compound	case	theory	remark	result
hcp Ru(0001) / 7 atomic planes of Ta-terminated rock-salt TaN(111) / fcc Cu(111) junction	listed from the bottom up, matched at 12:9:13 surface cells, strained by up to 1.4%, each crystal's close-packed rows turned from the last one's by 30° then 14°	DFT (r2SCAN)	an idealized interface; a lower structure may exist	net Bader charge per unit area of the lower Ru -5.7 e/nm²; Bader charge per area on the TaN (positive = electron deficit) 10.2 e/nm²; Q_Bader/A of the upper Cu -4.5 e/nm²
hcp Ru(0001) / 2 atomic planes of bcc Ta(110) / hcp Ru(0001) junction	listed from the bottom up, matched at 11:9:11 surface cells, strained by up to 0.1%, each crystal's close-packed rows turned from the last one's by 5° then 5°	DFT (r2SCAN)	an idealized interface	net Bader charge per unit area of the lower Ru -5.4 e/nm²; net Bader charge per unit area of the Ta 10.8 e/nm²; Q_Bader/A of the upper Ru -5.4 e/nm²
hcp Ru(0001)/CsCl-type IrAl(110) interface	listed from the bottom up, matched at 10:5 surface cells, strained by up to 2.4%, close-packed rows parallel	DFT (r2SCAN)	an idealized interface	net Bader charge per unit area of the lower Ru -2.5 e/nm²; net Bader charge per unit area on the top IrAl 2.5 e/nm²
Ru (hcp)/TaC (rock salt, 4 atomic layers)/Ru (hcp) stack in the (0001)/(001)/(0001) orientation	listed from the bottom up, matched at 5:3:5 surface cells, strained by up to 2.5%, each crystal's close-packed rows turned from the last one's by 14° then 14°	DFT (r2SCAN)	an idealized interface; a lower structure may exist	net Bader charge per unit area of the lower Ru -1.0 e/nm²; Bader charge per area on the TaC (positive = electron deficit) 2.0 e/nm²; Q_Bader/A of the upper Ru -1.0 e/nm²
hcp Ru(0001) / Al3-terminated C15 Al2La(111) junction	listed from the bottom up, matched at 13:3 surface cells, strained by up to 1.1%, each crystal's close-packed rows turned from the last one's by 16°	DFT (r2SCAN)	an idealized interface	net Bader charge per unit area of the lower Ru -9.9 e/nm²; net Bader charge per unit area on the top Al₂La 9.9 e/nm²